When CsAg2BiCl6 (R3) is calculated with HSE06, the calculated minimum direct band gap is 3.86 eV, the calculated electronic band gap E_g with SOC included is 2.87 eV and the calculated smallest direct gap including spin–orbit coupling (SOC) is 2.89 eV.
We ran HSE06 on rubidium sodium manganese bromide (RbNa2MnBr6) (P1) and found that its calculated minimum direct band gap is 1.09 eV.
We ran r2SCAN+rVV10 on C4H13Cl2N5O2 (C2/c) and found that its calculated minimum direct band gap is 4.07 eV.
When As2BaSi (I-42d) is calculated with r2SCAN+rVV10, the calculated minimum direct band gap is 0.77 eV.
When radium beryllium phosphide (RaBe2P2) (I4/mmm) is calculated with HSE06, the calculated minimum direct band gap is 1.17 eV, the calculated electronic band gap E_g with SOC included is 0.89 eV and the calculated smallest direct gap including spin–orbit coupling (SOC) is 1.10 eV.
When C20H17O2P (Cc) is calculated with HSE06, the calculated minimum direct band gap is 4.29 eV and the calculated electronic band gap E_g with SOC included is 4.29 eV.
We ran GW (G₀W₀@r2SCAN) on BiOS (I4/mmm) and found that its calculated minimum direct band gap is 1.77 eV, its Z_VBM is 0.76, its spectral weight of the quasiparticle peak at the CBM is 0.81, its calculated electronic band gap E_g with SOC included is 1.02 eV and its calculated smallest direct gap including spin–orbit coupling (SOC) is 1.59 eV.
When ClO2SbZn (P2_1/m) is calculated with HSE06, the calculated minimum direct band gap is 4.25 eV, the calculated electronic band gap E_g with SOC included is 3.87 eV and the calculated smallest direct gap including spin–orbit coupling (SOC) is 4.23 eV.
When Ag5F4I (C2/m) is calculated with HSE06, the calculated minimum direct band gap is 1.20 eV, the calculated electronic band gap E_g with SOC included is 1.11 eV and the calculated smallest direct gap including spin–orbit coupling (SOC) is 1.13 eV.
When LaCe2UO8 (Pmmm) is calculated with r2SCAN+U, the calculated minimum direct band gap is 0.89 eV and the calculated electronic band gap E_g with SOC included is 0.63 eV.
When LiH2C5O4 (P-1) is calculated with HSE06, the calculated minimum direct band gap is 4.31 eV and the calculated electronic band gap E_g with SOC included is 4.24 eV.
When ORbS2U (P2_1/m) is calculated with HSE06, the calculated minimum direct band gap is 3.08 eV.
When sodium thallium indium bromide (NaTl2InBr4) (P2/m) is calculated with HSE06, the calculated minimum direct band gap is 1.98 eV, the calculated electronic band gap E_g with SOC included is 1.78 eV and the calculated smallest direct gap including spin–orbit coupling (SOC) is 1.84 eV.
When C10H11F4N3O6 (C2) is calculated with HSE06, the calculated minimum direct band gap is 5.85 eV and the calculated electronic band gap E_g with SOC included is 5.72 eV.
When AsOSbSr4 (I4mm) is calculated with GW (G₀W₀@r2SCAN), the calculated minimum direct band gap is 2.32 eV, the Z_VBM is 0.77, the spectral weight of the quasiparticle peak at the CBM is 0.79, the calculated electronic band gap E_g with SOC included is 2.12 eV and the calculated smallest direct gap including spin–orbit coupling (SOC) is 2.18 eV.
We ran HSE06 on C15H16O2S (P-1) and found that its calculated minimum direct band gap is 2.91 eV and its calculated electronic band gap E_g with SOC included is 2.85 eV.